Computed values

Formula	Case	Theory	Remark	Stable charge from the valence band maximum to the conduction band minimum of In0.5Ga0.5As [e]
O vacancy with added N near the Al2O3/In0.5Ga0.5As(110) interface	0.3 Å into the amorphous Al2O3 from interface 1, the upper (110) face of In0.5Ga0.5As against Al2O3	TASK	one site in one model; shallow levels aren't counted; includes a wider rearrangement of the stack	0.00